Computed values

r2SCAN+rVV10 predicts that single Ag atom on freestanding 1T-TiS2 monolayer with one S vacancy in the top S layer (adsorption from the upper side, relaxed) has an atoms-in-molecules (AIM) charge on Ag of -0.10 e, a site-projected moment of Ag (Hirshfeld scheme) of 0.00 μB, a total spin magnetic moment of 0 μB and a minimum Ag–Ti distance of 2.82 Å.
r2SCAN meta-GGA gives silver on a lattice site in Cu (No. 225) a partial charge on silver from Bader analysis of -0.17 e, an atomic magnetic moment of silver of 0.0 μB, a defect relaxation volume of 6.3 Å3 and a minimum Ag-Cu distance of 2.59 Å.
r2SCAN meta-GGA predicts that amorphous Ti38B25N37 with one added Ag atom (initially placed in the largest voids and relaxed, averaged over sites) (remark: a learned potential made the glass) has an atoms-in-molecules (AIM) charge on Ag at the saddle of the easiest diffusion jump of -0.14 e, a VB(Ag) at the TS of the lowest-Ea hop of 18.1 Å3, an Ag magnetic moment at the saddle point of the easiest hop of 0.0 μB and a minimum Ag–neighbour separation at the saddle point of the most facile hop of 2.20 Å.
r2SCAN+rVV10 gives one Ag atom on free-standing monolayer h-BN with a single B vacancy, at 2% biaxial tension (where it lands) an atoms-in-molecules (AIM) charge on Ag of 0.79 e, a site-projected moment of Ag (Hirshfeld scheme) of 0.47 μB, a total spin magnetic moment of 2 μB and a minimum Ag–N distance of 2.08 Å.